First-principles data

crystal & symmetry & theory & remark & result \\
\hline
beta-MoO$_3$ & P2$_1$/c, No. 14 & DFT-r2SCAN & - & m$_e$* at 2° from c 0.33 mₑ; electron m* (∥ b) 1.3 mₑ; m$_e$* (2° from a*) 1.4 mₑ \\
SnBaTeO$_6$ & P$\bar{3}$1c, No. 163 & DFT-r2SCAN & - & band-gap shift per unit pressure 52.7 meV/GPa; theoretical volume deformation potential of the band gap a$_V$ -4.55 eV; theoretical derivative of the smallest direct gap with respect to ln V -4.24 eV; bulk modulus 86.2 GPa \\
PtV$_2$Nb & P4$_2$/mmc, No. 131 & DFT-r2SCAN & - & density of electronic states at ε$_F$ 0.87 per eV per atom \\
K$_3$LaAs$_2$O$_8$ & P2$_1$, No. 4 & r²SCAN shifted to the HSE06 gap & - & direct absorption onset at α = 1 μm⁻¹ 6.60 eV; theoretical absorption onset energy minus bandgap 0.59 eV; direct absorption onset at α = 10 μm⁻¹ 6.88 eV; α$_{dir}$(589 nm) 0.00 per μm; ideal solar cell efficiency for a 0.5 μm thick absorber with direct absorption only 0.0 % \\
Er(IO$_3$)$_3$·2H$_2$O & P$\bar{1}$, No. 2 & DFT-HSE06 & 4f levels left out & theoretical E$_{gap}$ 5.19 eV \\
DyIr₂Si₂ & I4/mmm & DFT-r2SCAN & - & real part of the dielectric function at 633 nm 3.0; imaginary part of the dielectric function at 633 nm 15 \\
Pu$_3$Ca$_5$N$_8$ & R$\bar{3}$m, No. 166 & DFT-r2SCAN & - & plasma frequency ω$_p$ 0.78 eV; rms band velocity at the Fermi level 1.66 ×10⁵ m/s; ρ$_0$ × λ 141 ×10⁻¹⁶ Ω m²; lowest plasma frequency ω$_p$ 0.11 eV; plasma frequency along the direction where it is highest 0.96 eV; ρλ product along the best axis 94.9 ×10⁻¹⁶ Ω m² \\
SrCaNi4Ge2 & P-6m2 & DFT-r2SCAN & - & bare intraband plasma frequency ħω_p 5.33 eV; minimum principal-axis bare plasma energy ħω_p,min 1.74 eV; lowest plasmon frequency 6.76 eV; plasmonic quality factor −ε$_1$/ε$_2$ at 633 nm 0.18; solar-weighted absorptance of an optically thick sample 43 %; T$_{vis}$ of a 10 nm film 40 % \\
NiSr$_2$TeO$_6$ & I4/m, No. 87 & r²SCAN+U shifted to the HSE06 gap & - & ordinary-ray index of refraction at a wavelength of 589 nm 1.98; c-axis refractive index at 589 nm 2.00 \\
Al$_{12}$Ir$_6$Ca & R$\bar{3}$m, No. 166 & DFT-r2SCAN & - & plasma frequency ω$_p$ 3.55 eV; rms band velocity at the Fermi level 5.18 ×10⁵ m/s; ρ$_0$ × λ 22.8 ×10⁻¹⁶ Ω m²; lowest plasma frequency ω$_p$ 3.31 eV; plasma frequency along the direction where it is highest 3.66 eV; ρλ product along the best axis 22.4 ×10⁻¹⁶ Ω m² \\
ScPdSn & P-62m & DFT-r2SCAN & - & reflectivity at 450 nm 48 %; reflectivity at 550 nm 52 %; reflectivity at 633 nm 50 %; reflectivity at 650 nm 51 % \\
SrCaGaAl & Amm2 & DFT-r2SCAN & - & optical absorption per unit volume of a small spherical particle in water between 400 and 700 nm 25 μm²/μm³; optical absorption per unit volume of a small spherical particle in water between 700 and 1350 nm 8.3 μm²/μm³ \\
PtEuH$_6$ & R$\bar{3}$m, No. 166 & DFT-r2SCAN & - & ε$_2$^inter(0.5 eV) 5.0; ε$_2$^inter(0.75 eV) 3.8; ε$_2$^inter(1 eV) 3.3; ε$_2$^inter(1.25 eV) 2.6; ε$_2$^inter(1.5 eV) 1.7; ε$_2$^inter(2 eV) 0.69 \\
Pd$_6$La$_2$Sb$_3$ & P$\bar{6}$2m, No. 189 & DFT-r2SCAN & - & modulus of rigidity (G) 27.9 GPa; tensile modulus 76.6 GPa; Poisson's ratio 0.37; crystal density 8.88 g/cm^3; bulk modulus 98.1 GPa; universal anisotropy index (5G_V/G$_R$ + K$_V$/K$_R$ − 6) 0.16 \\
KNaZnTe2 & C2/c & r²SCAN+rVV10 & - & occupation n_5p per Te atom 5.2; band center ε_5p − E$_{VBM}$ of occupied Te states -1.48 eV \\
VCuAgO$_4$ & I$\bar{4}$, No. 82 & r²SCAN+U & - & shortest V–O bond length 1.72 Å; shortest Cu–O bond length 1.93 Å; shortest Ag–O bond length 2.35 Å \\